Calculated properties

1. decomposition of surface-bound MoO2Br2 to surface-bound MoOBr2 and O on Mo(110) with 5.3 coadsorbed Br atoms per nm², lateral cell area: 1.12 nm²: harmonic transition-state theory on optB88-vdW//rev-vdW-DF2 (remark: the same calculation in rev-vdW-DF2 missed its lab check on clean surfaces' barriers; the saddle has no imaginary mode on a rigid slab; the layer rearranges into a higher form than its reference, and a lower one may exist; may be too fast, as any rise to the separated fragments isn't counted) log10(reaction probability per collision from the gas) at 300 °C, site blocking by the layer ignored 0.0
2. surface reaction H2O* → OH* + H* over Ru(10-15) in the presence of 1.8 adsorbed acac groups per nm², 1.69 nm² cell, acac: acetylacetonate: harmonic transition-state theory on r2SCAN+rVV10//rev-vdW-DF2 (remark: the same calculation in rev-vdW-DF2 missed its lab check on clean surfaces' barriers; the barrier may be far too high, as the path may not begin at the reactant's lowest pose; any barrier to entering the layer is left out) log10(reaction probability per collision from the gas) at 300 °C, site blocking by the layer ignored -0.7